Simulation summary

Formula & Symmetry & System & Functional & Remark & Result & experiment \\
\hline
AgBaCuSiTe$_4$ & No. 144 & temperature: 300 & Boltzmann equation in PET-MAD, on a structure that the potential relaxed and DFT didn't & - & average lattice thermal conductivity at 300 K from the Boltzmann transport equation with a machine-learned potential 0.59 W/(m K); highest principal lattice thermal conductivity at 300 K from the Peierls–Boltzmann equation with a machine-learned force field 0.59 W/(m K); smallest eigenvalue of κ$_{lat}$ (ML potential, phonon BTE, T = 300 K) 0.58 W/(m K); ratio of maximum to minimum directional lattice thermal conductivity at 300 K from the Boltzmann transport equation with a machine learning interatomic potential 1.00; average isotopically pure lattice thermal conductivity at 300 K (BTE, machine-learning potential) 0.61 W/(m K); mean relative phonon linewidth at 300 K (BTE, machine-learning potential) 4.35 % & - \\
K$_2$ZnV$_2$O$_7$ & No. 113 & temperature: 300 & Boltzmann equation in PET-MAD, on a structure that the potential relaxed and DFT didn't & - & average lattice thermal conductivity at 300 K from the Boltzmann transport equation with a machine-learned potential 0.87 W/(m K); highest principal lattice thermal conductivity at 300 K from the Peierls–Boltzmann equation with a machine-learned force field 1.02 W/(m K); smallest eigenvalue of κ$_{lat}$ (ML potential, phonon BTE, T = 300 K) 0.58 W/(m K); ratio of maximum to minimum directional lattice thermal conductivity at 300 K from the Boltzmann transport equation with a machine learning interatomic potential 1.76; average isotopically pure lattice thermal conductivity at 300 K (BTE, machine-learning potential) 0.88 W/(m K); mean relative phonon linewidth at 300 K (BTE, machine-learning potential) 6.84 % & - \\
Pt$_2$TiO$_6$ & No. 12 & temperature: 300 & Boltzmann equation in PET-MAD, on a structure that the potential relaxed and DFT didn't & - & average lattice thermal conductivity at 300 K from the Boltzmann transport equation with a machine-learned potential 28.29 W/(m K); highest principal lattice thermal conductivity at 300 K from the Peierls–Boltzmann equation with a machine-learned force field 50.57 W/(m K); smallest eigenvalue of κ$_{lat}$ (ML potential, phonon BTE, T = 300 K) 13.00 W/(m K); ratio of maximum to minimum directional lattice thermal conductivity at 300 K from the Boltzmann transport equation with a machine learning interatomic potential 3.89; average isotopically pure lattice thermal conductivity at 300 K (BTE, machine-learning potential) 28.48 W/(m K); mean relative phonon linewidth at 300 K (BTE, machine-learning potential) 1.86 % & - \\
Mg$_2$ZnO$_3$ & No. 71 & temperature: 300 & Boltzmann equation in PET-MAD, on a structure that the potential relaxed and DFT didn't & - & average lattice thermal conductivity at 300 K from the Boltzmann transport equation with a machine-learned potential 14.79 W/(m K); highest principal lattice thermal conductivity at 300 K from the Peierls–Boltzmann equation with a machine-learned force field 16.29 W/(m K); smallest eigenvalue of κ$_{lat}$ (ML potential, phonon BTE, T = 300 K) 13.83 W/(m K); ratio of maximum to minimum directional lattice thermal conductivity at 300 K from the Boltzmann transport equation with a machine learning interatomic potential 1.18; average isotopically pure lattice thermal conductivity at 300 K (BTE, machine-learning potential) 15.15 W/(m K); mean relative phonon linewidth at 300 K (BTE, machine-learning potential) 2.10 % & - \\
CsTlCu$_2$Ge$_2$Se$_6$ & No. 103 & temperature: 300 & Boltzmann equation in PET-MAD, on a structure that the potential relaxed and DFT didn't & - & average lattice thermal conductivity at 300 K from the Boltzmann transport equation with a machine-learned potential 0.33 W/(m K); highest principal lattice thermal conductivity at 300 K from the Peierls–Boltzmann equation with a machine-learned force field 0.64 W/(m K); smallest eigenvalue of κ$_{lat}$ (ML potential, phonon BTE, T = 300 K) 0.18 W/(m K); ratio of maximum to minimum directional lattice thermal conductivity at 300 K from the Boltzmann transport equation with a machine learning interatomic potential 3.58; average isotopically pure lattice thermal conductivity at 300 K (BTE, machine-learning potential) 0.34 W/(m K); mean relative phonon linewidth at 300 K (BTE, machine-learning potential) 7.05 % & - \\
Cu$_3$TaTe$_3$Se & No. 160 & temperature: 300 & Boltzmann equation in PET-MAD, on a structure that the potential relaxed and DFT didn't & - & average lattice thermal conductivity at 300 K from the Boltzmann transport equation with a machine-learned potential 5.25 W/(m K); highest principal lattice thermal conductivity at 300 K from the Peierls–Boltzmann equation with a machine-learned force field 5.63 W/(m K); smallest eigenvalue of κ$_{lat}$ (ML potential, phonon BTE, T = 300 K) 5.06 W/(m K); ratio of maximum to minimum directional lattice thermal conductivity at 300 K from the Boltzmann transport equation with a machine learning interatomic potential 1.11; average isotopically pure lattice thermal conductivity at 300 K (BTE, machine-learning potential) 5.31 W/(m K); mean relative phonon linewidth at 300 K (BTE, machine-learning potential) 1.48 % & - \\
Li$_3$Lu$_3$Mg$_{10}$S$_{16}$ & No. 223 & temperature: 300 & Boltzmann equation in PET-MAD, on a structure that the potential relaxed and DFT didn't & - & average lattice thermal conductivity at 300 K from the Boltzmann transport equation with a machine-learned potential 4.16 W/(m K); highest principal lattice thermal conductivity at 300 K from the Peierls–Boltzmann equation with a machine-learned force field 4.16 W/(m K); smallest eigenvalue of κ$_{lat}$ (ML potential, phonon BTE, T = 300 K) 4.16 W/(m K); ratio of maximum to minimum directional lattice thermal conductivity at 300 K from the Boltzmann transport equation with a machine learning interatomic potential 1.00; average isotopically pure lattice thermal conductivity at 300 K (BTE, machine-learning potential) 4.17 W/(m K); mean relative phonon linewidth at 300 K (BTE, machine-learning potential) 2.70 % & - \\
Sc$_6$TeO$_{12}$ & No. 148 & temperature: 300 & Boltzmann equation in PET-MAD, on a structure that the potential relaxed and DFT didn't & - & average lattice thermal conductivity at 300 K from the Boltzmann transport equation with a machine-learned potential 2.85 W/(m K); highest principal lattice thermal conductivity at 300 K from the Peierls–Boltzmann equation with a machine-learned force field 3.27 W/(m K); smallest eigenvalue of κ$_{lat}$ (ML potential, phonon BTE, T = 300 K) 2.63 W/(m K); ratio of maximum to minimum directional lattice thermal conductivity at 300 K from the Boltzmann transport equation with a machine learning interatomic potential 1.24; average isotopically pure lattice thermal conductivity at 300 K (BTE, machine-learning potential) 2.85 W/(m K); mean relative phonon linewidth at 300 K (BTE, machine-learning potential) 3.02 % & - \\
barium disilicate & No. 62 & temperature: 300 & Boltzmann equation in PET-MAD, on a structure that the potential relaxed and DFT didn't & - & average lattice thermal conductivity at 300 K from the Boltzmann transport equation with a machine-learned potential 2.39 W/(m K); highest principal lattice thermal conductivity at 300 K from the Peierls–Boltzmann equation with a machine-learned force field 2.79 W/(m K); smallest eigenvalue of κ$_{lat}$ (ML potential, phonon BTE, T = 300 K) 1.66 W/(m K); ratio of maximum to minimum directional lattice thermal conductivity at 300 K from the Boltzmann transport equation with a machine learning interatomic potential 1.68; average isotopically pure lattice thermal conductivity at 300 K (BTE, machine-learning potential) 2.40 W/(m K); mean relative phonon linewidth at 300 K (BTE, machine-learning potential) 3.01 % & - \\
KCdInP2 & P3m1 & temperature: 300 & Boltzmann equation in PET-MAD, on a structure that the potential relaxed and DFT didn't & - & average lattice thermal conductivity at 300 K from the Boltzmann transport equation with a machine-learned potential 2.76 W/(m K); highest principal lattice thermal conductivity at 300 K from the Peierls–Boltzmann equation with a machine-learned force field 3.57 W/(m K); smallest eigenvalue of κ$_{lat}$ (ML potential, phonon BTE, T = 300 K) 1.13 W/(m K); ratio of maximum to minimum directional lattice thermal conductivity at 300 K from the Boltzmann transport equation with a machine learning interatomic potential 3.15; average isotopically pure lattice thermal conductivity at 300 K (BTE, machine-learning potential) 2.78 W/(m K); relative coherence contribution to the lattice thermal conductivity at 300 K (BTE, machine-learned potential) 1.98 % & - \\
LiLa$_2$VO$_6$ & No. 2 & temperature: 300 & Boltzmann equation in PET-MAD, on a structure that the potential relaxed and DFT didn't & - & average lattice thermal conductivity at 300 K from the Boltzmann transport equation with a machine-learned potential 3.56 W/(m K); highest principal lattice thermal conductivity at 300 K from the Peierls–Boltzmann equation with a machine-learned force field 4.73 W/(m K); smallest eigenvalue of κ$_{lat}$ (ML potential, phonon BTE, T = 300 K) 1.79 W/(m K); ratio of maximum to minimum directional lattice thermal conductivity at 300 K from the Boltzmann transport equation with a machine learning interatomic potential 2.65; average isotopically pure lattice thermal conductivity at 300 K (BTE, machine-learning potential) 3.57 W/(m K); mean relative phonon linewidth at 300 K (BTE, machine-learning potential) 2.29 % & - \\
Dy2O3 & P-3m1 & temperature: 300 & Boltzmann equation in PET-OMat, on a structure that the potential relaxed and DFT didn't & - & average lattice thermal conductivity at 300 K from the Boltzmann transport equation with a machine-learned potential 4.18 W/(m K); highest principal lattice thermal conductivity at 300 K from the Peierls–Boltzmann equation with a machine-learned force field 4.20 W/(m K); smallest eigenvalue of κ$_{lat}$ (ML potential, phonon BTE, T = 300 K) 4.16 W/(m K); ratio of maximum to minimum directional lattice thermal conductivity at 300 K from the Boltzmann transport equation with a machine learning interatomic potential 1.01; average isotopically pure lattice thermal conductivity at 300 K (BTE, machine-learning potential) 4.19 W/(m K); mean relative phonon linewidth at 300 K (BTE, machine-learning potential) 4.00 % & - \\
ScGaO$_3$ & No. 185 & temperature: 300 & Boltzmann equation in PET-MAD, on a structure that the potential relaxed and DFT didn't & - & average lattice thermal conductivity at 300 K from the Boltzmann transport equation with a machine-learned potential 11.85 W/(m K); highest principal lattice thermal conductivity at 300 K from the Peierls–Boltzmann equation with a machine-learned force field 13.18 W/(m K); smallest eigenvalue of κ$_{lat}$ (ML potential, phonon BTE, T = 300 K) 11.18 W/(m K); ratio of maximum to minimum directional lattice thermal conductivity at 300 K from the Boltzmann transport equation with a machine learning interatomic potential 1.18; average isotopically pure lattice thermal conductivity at 300 K (BTE, machine-learning potential) 12.13 W/(m K); mean relative phonon linewidth at 300 K (BTE, machine-learning potential) 1.80 % & - \\
Mn$_4$Si$_7$ & No. 116 & temperature: 300 & Boltzmann equation in PET-MAD, on a structure that the potential relaxed and DFT didn't & - & average lattice thermal conductivity at 300 K from the Boltzmann transport equation with a machine-learned potential 2.32 W/(m K); highest principal lattice thermal conductivity at 300 K from the Peierls–Boltzmann equation with a machine-learned force field 2.61 W/(m K); smallest eigenvalue of κ$_{lat}$ (ML potential, phonon BTE, T = 300 K) 1.75 W/(m K); ratio of maximum to minimum directional lattice thermal conductivity at 300 K from the Boltzmann transport equation with a machine learning interatomic potential 1.49; average isotopically pure lattice thermal conductivity at 300 K (BTE, machine-learning potential) 2.33 W/(m K); mean relative phonon linewidth at 300 K (BTE, machine-learning potential) 2.90 % & MnSi1.75 (alloy): thermal conductivity = 3.25 W/(m K) (single crystal, along a, lattice part, Wiedemann-Franz carrier part subtracted) \\
LaSeS & No. 62 & temperature: 300 & Boltzmann equation in PET-MAD, on a structure that the potential relaxed and DFT didn't & - & average lattice thermal conductivity at 300 K from the Boltzmann transport equation with a machine-learned potential 1.83 W/(m K); highest principal lattice thermal conductivity at 300 K from the Peierls–Boltzmann equation with a machine-learned force field 1.98 W/(m K); smallest eigenvalue of κ$_{lat}$ (ML potential, phonon BTE, T = 300 K) 1.53 W/(m K); ratio of maximum to minimum directional lattice thermal conductivity at 300 K from the Boltzmann transport equation with a machine learning interatomic potential 1.29; average isotopically pure lattice thermal conductivity at 300 K (BTE, machine-learning potential) 1.84 W/(m K); mean relative phonon linewidth at 300 K (BTE, machine-learning potential) 2.00 % & - \\
Zn$_3$P$_2$O$_8$ & No. 14 & temperature: 300 & Boltzmann equation in PET-MAD, on a structure that the potential relaxed and DFT didn't & - & average lattice thermal conductivity at 300 K from the Boltzmann transport equation with a machine-learned potential 2.20 W/(m K); highest principal lattice thermal conductivity at 300 K from the Peierls–Boltzmann equation with a machine-learned force field 2.47 W/(m K); smallest eigenvalue of κ$_{lat}$ (ML potential, phonon BTE, T = 300 K) 1.93 W/(m K); ratio of maximum to minimum directional lattice thermal conductivity at 300 K from the Boltzmann transport equation with a machine learning interatomic potential 1.28; average isotopically pure lattice thermal conductivity at 300 K (BTE, machine-learning potential) 2.21 W/(m K); mean relative phonon linewidth at 300 K (BTE, machine-learning potential) 3.97 % & - \\
PbSnGe$_2$Te$_4$ & No. 160 & temperature: 300 & Boltzmann equation in PET-MAD, on a structure that the potential relaxed and DFT didn't & - & average lattice thermal conductivity at 300 K from the Boltzmann transport equation with a machine-learned potential 1.04 W/(m K); highest principal lattice thermal conductivity at 300 K from the Peierls–Boltzmann equation with a machine-learned force field 1.21 W/(m K); smallest eigenvalue of κ$_{lat}$ (ML potential, phonon BTE, T = 300 K) 0.70 W/(m K); ratio of maximum to minimum directional lattice thermal conductivity at 300 K from the Boltzmann transport equation with a machine learning interatomic potential 1.72; average isotopically pure lattice thermal conductivity at 300 K (BTE, machine-learning potential) 1.05 W/(m K); mean relative phonon linewidth at 300 K (BTE, machine-learning potential) 3.61 % & - \\
GaAlO$_3$ & No. 12 & temperature: 300 & Boltzmann equation in PET-MAD, on a structure that the potential relaxed and DFT didn't & - & average lattice thermal conductivity at 300 K from the Boltzmann transport equation with a machine-learned potential 24.78 W/(m K); highest principal lattice thermal conductivity at 300 K from the Peierls–Boltzmann equation with a machine-learned force field 33.11 W/(m K); smallest eigenvalue of κ$_{lat}$ (ML potential, phonon BTE, T = 300 K) 18.33 W/(m K); ratio of maximum to minimum directional lattice thermal conductivity at 300 K from the Boltzmann transport equation with a machine learning interatomic potential 1.81; average isotopically pure lattice thermal conductivity at 300 K (BTE, machine-learning potential) 25.14 W/(m K); mean relative phonon linewidth at 300 K (BTE, machine-learning potential) 0.95 % & - \\
NaAlGe$_2$Si & No. 156 & temperature: 300 & Boltzmann equation in PET-MAD, on a structure that the potential relaxed and DFT didn't & - & average lattice thermal conductivity at 300 K from the Boltzmann transport equation with a machine-learned potential 3.61 W/(m K); highest principal lattice thermal conductivity at 300 K from the Peierls–Boltzmann equation with a machine-learned force field 4.74 W/(m K); smallest eigenvalue of κ$_{lat}$ (ML potential, phonon BTE, T = 300 K) 1.36 W/(m K); ratio of maximum to minimum directional lattice thermal conductivity at 300 K from the Boltzmann transport equation with a machine learning interatomic potential 3.48; average isotopically pure lattice thermal conductivity at 300 K (BTE, machine-learning potential) 3.69 W/(m K); mean relative phonon linewidth at 300 K (BTE, machine-learning potential) 2.31 % & - \\
nickel tantalate & No. 136 & temperature: 300 & Boltzmann equation in PET-OMat, on a structure that the potential relaxed and DFT didn't & - & average lattice thermal conductivity at 300 K from the Boltzmann transport equation with a machine-learned potential 6.15 W/(m K); highest principal lattice thermal conductivity at 300 K from the Peierls–Boltzmann equation with a machine-learned force field 6.42 W/(m K); smallest eigenvalue of κ$_{lat}$ (ML potential, phonon BTE, T = 300 K) 5.61 W/(m K); ratio of maximum to minimum directional lattice thermal conductivity at 300 K from the Boltzmann transport equation with a machine learning interatomic potential 1.14; average isotopically pure lattice thermal conductivity at 300 K (BTE, machine-learning potential) 6.17 W/(m K); mean relative phonon linewidth at 300 K (BTE, machine-learning potential) 3.23 % & - \\
LiScS$_2$ & No. 166 & temperature: 300, grain: 20 & Boltzmann equation in PET-MAD, on a structure that the potential relaxed and DFT didn't & - & average lattice thermal conductivity at 300 K from the Boltzmann transport equation with a machine-learned potential 5.54 W/(m K); highest principal lattice thermal conductivity at 300 K from the Peierls–Boltzmann equation with a machine-learned force field 7.18 W/(m K); smallest eigenvalue of κ$_{lat}$ (ML potential, phonon BTE, T = 300 K) 2.25 W/(m K); ratio of maximum to minimum directional lattice thermal conductivity at 300 K from the Boltzmann transport equation with a machine learning interatomic potential 3.20; average isotopically pure lattice thermal conductivity at 300 K (BTE, machine-learning potential) 5.57 W/(m K); mean relative phonon linewidth at 300 K (BTE, machine-learning potential) 3.80 % & - \\
MnGe(BO$_3$)$_2$ & No. 148 & temperature: 300 & Boltzmann equation in PET-OMat, on a structure that the potential relaxed and DFT didn't & without scattering by spins & average lattice thermal conductivity at 300 K from the Boltzmann transport equation with a machine-learned potential 10.08 W/(m K); highest principal lattice thermal conductivity at 300 K from the Peierls–Boltzmann equation with a machine-learned force field 11.20 W/(m K); smallest eigenvalue of κ$_{lat}$ (ML potential, phonon BTE, T = 300 K) 7.84 W/(m K); ratio of maximum to minimum directional lattice thermal conductivity at 300 K from the Boltzmann transport equation with a machine learning interatomic potential 1.43; average isotopically pure lattice thermal conductivity at 300 K (BTE, machine-learning potential) 10.24 W/(m K); a-axis lattice thermal conductivity at 300 K (BTE, machine-learned potential) 11.20 W/(m K) & - \\
MgVO$_2$ & No. 123 & temperature: 300 & Boltzmann equation in PET-OMat, on a structure that the potential relaxed and DFT didn't & - & average lattice thermal conductivity at 300 K from the Boltzmann transport equation with a machine-learned potential 25.80 W/(m K); highest principal lattice thermal conductivity at 300 K from the Peierls–Boltzmann equation with a machine-learned force field 27.00 W/(m K); smallest eigenvalue of κ$_{lat}$ (ML potential, phonon BTE, T = 300 K) 23.39 W/(m K); ratio of maximum to minimum directional lattice thermal conductivity at 300 K from the Boltzmann transport equation with a machine learning interatomic potential 1.15; average isotopically pure lattice thermal conductivity at 300 K (BTE, machine-learning potential) 26.53 W/(m K); mean relative phonon linewidth at 300 K (BTE, machine-learning potential) 1.14 % & - \\
sodium cuprate(III) & No. 12 & temperature: 300 & Boltzmann equation in PET-MAD, on a structure that the potential relaxed and DFT didn't & - & average lattice thermal conductivity at 300 K from the Boltzmann transport equation with a machine-learned potential 16.63 W/(m K); highest principal lattice thermal conductivity at 300 K from the Peierls–Boltzmann equation with a machine-learned force field 34.88 W/(m K); smallest eigenvalue of κ$_{lat}$ (ML potential, phonon BTE, T = 300 K) 5.52 W/(m K); ratio of maximum to minimum directional lattice thermal conductivity at 300 K from the Boltzmann transport equation with a machine learning interatomic potential 6.32; average isotopically pure lattice thermal conductivity at 300 K (BTE, machine-learning potential) 16.76 W/(m K); mean relative phonon linewidth at 300 K (BTE, machine-learning potential) 2.07 % & - \\